compound & symmetry & case & method & remark & result \\
\hline
bare rutile GeO2(110) & - & etch step Cl2(g) → Cl (on 1 Ge) + Cl (on 1 O) (Cl2 breaking its Cl-Cl bond), 1.07 nm² cell & r2SCAN+rVV10 & sensitive to the slab's thickness; charges from the smooth valence density & total Bader charge of the atoms that came from the gas (at the transition state) -0.20 e; total Bader charge of the atoms that came from the gas (with the products adsorbed) -0.25 e \\
AbbA BaaB In$_2$SeTe homobilayer of GaSe-type layers, sequence Te-In-In-Se / Se-In-In-Te from the bottom up & - & sites lettered from the bottom, anions in capitals & HSE06 on r2SCAN+rVV10 geometries & not checked against measurements & calculated band gap 1.59 eV \\
[Ga(C$_2$H$_4$NO$_2$)$_3$]⁰(aq) & - & octahedral, singlet, ligand bound by 3 amine N and 3 carboxyl O; ligand, in any protonation state: glycinate & ωB97M-V/SMD//B3LYP-D4 with 12 explicit outer waters & - & total intrinsic atomic orbital charge on the outer waters -0.18 e \\
clean Si(001)-2×1 & - & band of the wag of BH2 bonded to two Ge (one mode per cell) at the reacting site after the step BH3(g) → BH2* + H* (at the two atoms of one dimer (bare Ge and bare Ge)), 2.4 nm² cell & rev-vdW-DF2 & not checked against measurements; the product may have lower forms & infrared intensity (per cell, field normal to the surface) 1.0 km/mol \\
Pt(C$_2$H$_4$NO$_2$)(H$_2$O)$_2$+ + C$_2$H$_4$NO$_2$- = Pt(C$_2$H$_4$NO$_2$)$_2$ + 2 H$_2$O (in aqueous solution) & - & ligand, in any protonation state: glycinate & ωB97M-V/SMD//B3LYP-D4 with 12 explicit outer waters plus a DLPNO-CCSD(T) correction found without them & the same calculation in ωB97M-V/SMD missed its lab check; the method's mean absolute error on like measurements is 2.3 log units & log10 of the binding constant at 25 °C 15.9 \\
interstitial O near the interface of Hf0.5Zr0.5O2/SiO2 on Si(001) & - & 0.6 Å into the Si from interface 1, the upper (001) face of Si against SiO2, bonded to 2 Si at charge 0, bonded to 2 Si at charge -2 & HSE06 & one site in one model; one charge is only metastable; its rebonding leaves an atom further out short of a bond; the defect moves or rebonds away from this site; not converged with the cell's size; its depth differs with its charge; this method missed its lab check & transition level above valence band of Si (0/-2) 1.33 eV; transition level below conduction band of Si (0/-2) -0.20 eV; transition level above valence band of amorphous SiO2 (0/-2) 5.19 eV; transition level below conduction band of amorphous SiO2 (0/-2) 2.28 eV; transition level above valence band of amorphous Hf0.5Zr0.5O2 (0/-2) 4.43 eV; transition level below conduction band of amorphous Hf0.5Zr0.5O2 (0/-2) 0.88 eV \\
reaction Ni(dmap)2* → Ni(CH3N(CH3)CH2C(CH3)O)(dmap)* + H* on Al-terminated Ni2Al3(10-11) & - & dmap: 1-dimethylamino-2-propoxide & r2SCAN+rVV10//rev-vdW-DF2 & this method puts whole depositions too far uphill; a bond is so stretched that an adsorbate may be little more than its pieces & reaction energy (each species adsorbed separately) 0.25 eV \\
SiC & F-43m, no. 216 & in compression along [111], other stresses relaxed & HSE06 on r2SCAN geometries & on a coarse k-mesh that may miss the band edges & band gap (at r2SCAN's highest stress) 0.00 eV \\